Calculated properties

Calculations on LuOBiS2 [P4/nmm] (on the lattice of LaOBiS2) with PBE+D3(BJ) yield a lowest optical phonon at the zone centre (negative if imaginary) of -60.54 cm⁻¹.
With GGA-PBE, we obtain for SnPbSTe [P4/mmm] a lowest optical phonon at the zone centre (negative if imaginary) of -128.1 cm⁻¹.